Calculated properties

At the r2SCAN + SOC level, electrons in alpha-PbO2-type SnO2 in Pbcn shows a Seebeck coefficient at 900 K and a carrier concentration of 1e+18 cm⁻³ of -438 μV K⁻¹, a Seebeck coefficient at 900 K and a carrier concentration of 1e+19 cm⁻³ of -245 μV K⁻¹ and a Seebeck coefficient at 900 K and a carrier concentration of 1e+20 cm⁻³ of -90 μV K⁻¹. At the DFT-r2SCAN level, In3GaP4 in P-43m shows a phonon free energy at 50 K of 39 meV/atom, a phonon free energy at 100 K of 36 meV/atom, a phonon free energy at 200 K of 19 meV/atom, a phonon free energy at 298 K of -8 meV/atom, a phonon free energy at 600 K of -131 meV/atom and a phonon free energy at 1000 K of -352 meV/atom. According to r2SCAN+rVV10, InS in R$\bar{3}$m (T/K = 300) has a median group velocity v$_g$ of the heat carriers in the direction of maximum thermal conductivity of 1.5 km/s and a median τ of heat-carrying phonons along the κ$_{max}$ direction of 34 ps. According to r2SCAN + SOC, LiBaGe2 in Pnma (remark: The undoped crystal's own electrons and holes change the coefficient by 10 μV/K or more up to 10²¹ per cm³ at 300 K, up to 10²¹ at 600 K and up to 10²¹ at 900 K, and the second set's often at heavier doping and lower temperature too. Those values hang on the overlap, and on giving electrons and holes the same relaxation time. r2SCAN can close a real gap. HSE06 gives these bands no gap) has a σ$_{cc}$/τ at zero doping and T = 300 K of 15 ×10¹⁸ per Ω m s, a σ$_{cc}$/τ at zero doping and T = 600 K of 17 ×10¹⁸ per Ω m s and a σ$_{cc}$/τ at zero doping and T = 900 K of 19 ×10¹⁸ per Ω m s.